Calculated properties

In the lab, unstrained PdSe2 (Pbca) shows a band gap of 0.4 eV (thermal gap). Calculations on 1T-palladium diselenide (+1% uniaxial strain along [0001]) with r²SCAN yield a calculated E$_{gap}$ of 0.00 eV.

Calculations on ordered Sn$_{0.1}$Ge$_{0.3}$Si$_{0.6}$ (I-4m2) (-1% uniaxial strain along [110]) with LAK yield a calculated E$_{gap}$ of 0.79 eV.

Calculations on Pd4CuAuSn4 (C2/m) with HSE12s yield a calculated E$_{gap}$ of 0.00 eV.

Calculations on Ba2YO3F (P4/nmm) with DSH yield a calculated E$_{gap}$ of 6.56 eV.